First-principles data

Compound; Method; Remark; Result
SiYOxNy glass (Si:Y = 91:9, O:N = 83:17); r²SCAN+rVV10; a learned potential made the glass; "density 2.644 g/cm³; Young's modulus 95.2 GPa; mean coordination of the cations 4.15; mean bond length 1.729 Å; formation energy -2.66 eV/atom"
amorphous Si61Al15Ti15B9 oxide; r²SCAN+rVV10; a learned potential made the glass; "density 2.441 g/cm³; Young's modulus 68.7 GPa; mean coordination of the cations 4.02; mean bond length 1.661 Å; formation energy -2.99 eV/atom"
Hf0.51Al0.38La0.11O1.755 glass; r²SCAN with HSE06's shift; a learned potential made the glass; "calculated Tauc gap 5.67 eV; refractive index at 633 nm 1.942"
amorphous Sb5Te69Se26; r²SCAN+rVV10; a learned potential made the glass; "density 5.479 g/cm³; Young's modulus 17.7 GPa; mean coordination 2.27; mean bond length 2.732 Å; formation energy 0.0854 eV/atom"
SiAlOxNy glass (Si:Al = 90:10, O:N = 67:33); r2SCAN meta-GGA; a learned potential made the glass; static dielectric constant 5.79
Ge16Se62Te22 glass; r2SCAN meta-GGA; a learned potential made the glass; static dielectric constant 12.1
Sn0.57In0.22Zn0.11Ga0.1O1.73 glass; r2SCAN meta-GGA; a learned potential made the glass; static dielectric constant 14.5
glassy Co0.9B0.1; r2SCAN meta-GGA; a learned potential made the glass; "density 8.666 g/cm³; mean coordination 12.4; mean bond length 2.453 Å; formation energy 0.0811 eV/atom"